Computed values

PBEsol run on GaN: GaN with 1 C added and 2 N removed, in charge state −1, structure 02eafc finished: energy relative to the initial configuration = 0.25 eV
PBEsol run on Si: silicon with 2 O and 2 P added, and 2 Si removed, in charge state +1, structure 9be7f8 finished: energy relative to the initial configuration = -1.66 eV
PBEsol run on SiC: 4H-SiC with 1 Al and 2 C added, and 2 Si removed, in charge state −1, structure 0215f9 finished: energy relative to the initial configuration = -4.41 eV
PBEsol run on Al2O3: α-Al2O3 with 2 C, 1 O and 1 Si added, and 3 Al removed, in charge state +1, structure 473867 finished: energy relative to the initial configuration = -6.71 eV
DFT-r2SCAN run on HfO2: monoclinic HfO2 with 2 C and 1 N added, and 1 O removed, in charge state +1, structure 4e1270 finished: energy relative to the initial configuration = -2.13 eV
PBEsol run on SiO2: α-quartz with 2 F and 2 H added, and 1 O removed, in charge state +2, structure f66a14 finished: energy relative to the initial configuration = -0.96 eV
PBEsol run on MoS2: monolayer MoS2 with 1 Mo, 1 O and 2 H added, structure 06a389 finished: energy relative to the initial configuration = -0.94 eV
PBEsol run on Ru: the Ru(0001) surface with 1 C and 3 O added, structure 1c3e4f finished: energy relative to the initial configuration = -0.41 eV
PBEsol run on WS2: monolayer WS2 with 3 W removed, structure 1f5eae finished: energy relative to the initial configuration = -0.39 eV
PBEsol run on MgO: MgO with 2 B, 1 C and 2 O added, and 2 Mg removed, structure d4c10a finished: energy relative to the initial configuration = 0.66 eV
DFT-r2SCAN run on BN: monolayer hexagonal BN with 3 C and 1 O added, and 3 B removed, structure 2b4d71 finished: energy relative to the initial configuration = -4.45 eV
PBEsol run on MoSe2: monolayer MoSe2 with 3 H added and 2 Se removed, structure 9bc075 finished: energy relative to the initial configuration = -0.15 eV
DFT-r2SCAN run on Ge: germanium with 1 B, 1 C and 1 H added, and 2 Ge removed, structure 87a37b finished: energy relative to the initial configuration = -0.47 eV